First-principles data

With DFT-r2SCAN, we obtain for an O atom (bonded to 1 In, 1 Ga and 1 Zn; 3.92 Å from the defect) at interstitial H (charge -1; as H on metal; nearest metals Ga at 1.6 Å, Zn at 2.9 Å, Ga at 3.2 Å, In at 3.2 Å and Ga at 3.3 Å) in amorphous-phase InGaZnO4 (remark: such values missed their lab check; a learned potential made the glass; usually not the lowest form at this charge) a quadrupole coupling C_Q of ¹⁷O of 5.10 MHz and a field-gradient asymmetry η of 0.38.